Computed values

When a freestanding sheet of hafnium sulfide (HfS2) (R-3m) (layer number N = 1) is calculated with r2SCAN+rVV10, the ionization potential (IP) is 6.71 eV.
We ran HSE06 on a neutral lithium-on-ruthenium antisite in lithium calcium ruthenium oxide (LiCa2RuO6) (P2_1/c) (40 atoms/cell) and found that its density of states N(E) averaged over approximately EF ± 0.4 eV is 0.106 states/eV per atom, its spin polarisation in the vicinity of the Fermi level is -71.09 %, its M_tot per cell is 3 Bohr magnetons and its largest local magnetic moment (spin contribution) is 0.725 Bohr magnetons.
When TiRh5Zn2 (I4/mmm) is calculated with HSE06, the density of states N(E) averaged over approximately EF ± 0.4 eV is 0.381 states/eV per atom.
We ran r2SCAN+D3(BJ)-ATM on calcium aluminum bismuth oxide (Ca2AlBiO6) (P2_1/c) and found that its hole effective mass (harmonic mean over directions) is 2.941 m0.
When the (100) surface of yttrium gallium silicide (Y2GaSi2) (Immm) (4.0 Å slab) is calculated with HSE06 (remark: doubtful: it includes the strain energy of another functional's geometry), the surface energy γ is 1.25 J m-2.
We ran PET-OMat-S (machine-learned potential) on vanadium chromium germanide (V3Cr3Ge2) (R32) and found that its volume per atom is 12.7 Å3/atom.
We ran LDA on the (001) surface of bismuth aluminum oxide (BiAlO3) (Pcca) (14.7 Å slab) and found that its CBM depth below vacuum is 3.96 eV.
When a neutral As vacancy in MgRh6SiAs3 (P-6m2) (33-atom cell, from the pure elements) is calculated with HSE06 (remark: doubtful: it includes the strain energy of another functional's geometry), the defect formation enthalpy ΔHf is 2.79 eV.